DFT results

[r²SCAN] VO2 (vanadium(IV) oxide) (I41/amd): density of states within about 0.2 eV of the Fermi level = 0.548 states/eV per atom, spin polarisation near the Fermi level = 100 %, largest spin moment on one atom = 1.132 μB
[PBE+D3(BJ)] PbBrI, nanosheet: hole mass (harmonic mean over directions) = 1.443 m_e